DFT results

HSE06 run on aluminum nitride (AlN), Y-for-Al substitution neighboring an Al-site vacancy, in the lowest-lying minimum on its diffusion path (remark: a rival form or path lies close; not checked against measurements) finished: defect relaxation volume in charge state -3 at E_F = E_VBM = 17.2 Å³, relaxation volume of the defect with charge -3, electron chemical potential at the CBM = -3.8 Å³